DFT results

According to DFT-HSE06, triclinic MgMo₃SeS₃ (space group P1) has a calculated E_gap of 1.88 eV. At the DFT-HSE06 level, Pb7O4(BO3)Br3 (space group C2/c) shows a calculated E_gap of 2.81 eV. At the HSE06+D3 level, rhombohedral Li₂Be₂Se₃ (space group R3̄m) shows a calculated E_gap of 1.09 eV. According to DFT-HSE06, cubic Rb₂AgScF₆ (space group Fm3̄m) has a calculated E_gap of 5.20 eV. At the DD-RSH-CAM with spin-orbit coupling level, CsAlS2 (space group C2/c) shows a calculated E_gap of 5.88 eV. At the DFT-HSE06 level, cubic ThPtPb (space group F4̄3m) shows a calculated E_gap of 0.51 eV. According to HSE06+D3, monoclinic RbNbOCl₄ (space group C2) has a calculated E_gap of 3.78 eV. At the DD-r²SCANH with spin-orbit coupling level, marshite (copper(I) iodide) shows a calculated E_gap of 2.88 eV. Measurements on CuI (F-43m) find a band gap of 2.95 eV (298 K). At the DD-r²SCANH with spin-orbit coupling level, orthorhombic Tl₂GeI₄ (space group P2₁2₁2) shows a calculated E_gap of 2.89 eV. At the DD-r²SCANH with spin-orbit coupling level, MgZrN2 (space group I41/amd) shows a calculated E_gap of 1.75 eV. According to DFT-r2SCAN, LiAlB4 (space group P6/mmm) has a calculated E_gap of 0.00 eV. At the DD-r²SCANH with spin-orbit coupling level, hexagonal WSi₂N₄ (space group P6₃/mmc) shows a calculated E_gap of 2.81 eV. At the DFT-r2SCAN level, tetragonal Li₄PdH₄ (space group P4/nmm) shows a calculated E_gap of 0.00 eV. According to r²SCAN+rVV10, VO(OH)2 (space group Ima2) has a calculated E_gap of 1.38 eV. At the DFT-HSE06 level, triclinic Cs₂Hg₃Ge₂S₈ (space group P1̄) shows a calculated E_gap of 2.98 eV. At the DFT-HSE06 level, rhombohedral Cs₂BrClF₂ (space group R3̄m) shows a calculated E_gap of 4.72 eV.